N interstitial in an electrode/dielectric/electrode stack of (010)-oriented monoclinic ZrO2 between TiN(001), 2.0 Å from the electrode's outer plane at interface 1, 9.2×10¹³ per cm²
functional: HSE06 hybrid DFT
remark: one site in one model; the defect moves or rebonds away from this site
number of Bader electrons that the electrode gains from the defect: -1.16
Bader charge of the N atom: -1.69 e

H on O's site in a stack of orthorhombic Hf0.5Zr0.5O2 between TiN(111) electrodes with 5.6 more O per nm², 1.2 Å from the electrode's outer plane at interface 2, at a site bonded to 3 Ti + 1 Zr, 6.3×10¹³ per cm²
functional: DFT (PBEsol)
remark: one site in one model
number of Bader electrons that the electrode gains from the defect: 0.36
Bader charge of the H atom: -0.71 e

O interstitial in a TiN(111)/amorphous HfO2/TiN(111) stack with 5.2 additional O per nm², 1.3 Å from the electrode's outer plane at interface 1, 8.6×10¹³ per cm²
functional: LAK
remark: one site in one model; the defect moves or rebonds away from this site
number of Bader electrons that the electrode gains from the defect: -0.77
Bader charge of the O atom: -1.41 e

interstitial N in a stack of monoclinic HfO2(010) between W(110) electrodes with 5.6 more O per nm², 1.7 Å from the electrode's outer plane at interface 1, 9.4×10¹³ per cm²
functional: r2SCAN meta-GGA
remark: one site in one model; the defect moves or rebonds away from this site
number of Bader electrons that the electrode gains from the defect: -1.29
length of the N atom's shortest bond, to W: 1.97 Å
Bader charge of the N atom: -1.55 e